DFT results

rev-vdW-DF2 predicts that AlB<sub>5</sub>P<sub>6</sub> (Amm2, orthorhombic) has a ΔE<sub>f</sub> of 0.11 eV/atom.
DFT (PBE) predicts that Y<sub>3</sub>Mn<sub>2</sub>Sn<sub>2</sub> (Pbcm, orthorhombic) has a ΔE<sub>f</sub> of -0.33 eV/atom.
AM05 predicts that Ag9InGeBi (P3m1) has a ΔE<sub>f</sub> of 0.04 eV/atom.
DFT (PBEsol) predicts that AgAlTe<sub>2</sub> (P3m1, trigonal) has a ΔE<sub>f</sub> of -0.18 eV/atom.
r2SCAN meta-GGA predicts that IrCu2 (P-3m1) has a ΔE<sub>f</sub> of 0.05 eV/atom.
PBE+D3(BJ) predicts that AlB5N3As3 (C2) has a ΔE<sub>f</sub> of -0.15 eV/atom.
DFT (PBEsol) predicts that InGa<sub>3</sub>Sb<sub>3</sub>As (Amm2, orthorhombic) has a ΔE<sub>f</sub> of -0.11 eV/atom.
DFT (PBE) gives RuAg (R-3m, rhombohedral) a ΔE<sub>f</sub> of 0.55 eV/atom.
r2SCAN meta-GGA predicts that Ge2Si (Imm2) has a ΔE<sub>f</sub> of 0.01 eV/atom.
PW91 predicts that In<sub>2</sub>Al<sub>2</sub>P<sub>3</sub>Sb (Amm2, orthorhombic) (ordered Ima2 structure) (remark: doubtful: it includes the strain energy of another functional's geometry) has a ΔE<sub>f</sub> of -0.32 eV/atom.
DFT (PBE) predicts that Sr<sub>2</sub>Ni<sub>2</sub>Cd (C2/c, monoclinic) has a ΔE<sub>f</sub> of -0.11 eV/atom.
DFT-LDA predicts that ReSeTe (Pm, monoclinic) (remark: doubtful: it includes the strain energy of another functional's geometry) has a ΔE<sub>f</sub> of -0.12 eV/atom.
BLYP gives Cd<sub>4</sub>S<sub>2</sub>SeTe (P3m1, trigonal) (remark: doubtful: it includes the strain energy of another functional's geometry) a ΔE<sub>f</sub> of -0.58 eV/atom.
DFT (PBE) gives PtNi<sub>3</sub>Ge<sub>2</sub>Si<sub>2</sub> (Pm, monoclinic) (remark: doubtful: it includes the strain energy of another functional's geometry) a ΔE<sub>f</sub> of -0.42 eV/atom.
MS2 predicts that VPt<sub>7</sub>Si<sub>5</sub>Ge<sub>3</sub> (Pm, monoclinic) (remark: doubtful: it includes the strain energy of another functional's geometry) has a ΔE<sub>f</sub> of -0.50 eV/atom.
optB88-vdW predicts that Bi4SeTe5 (R-3m) has a ΔE<sub>f</sub> of -0.26 eV/atom.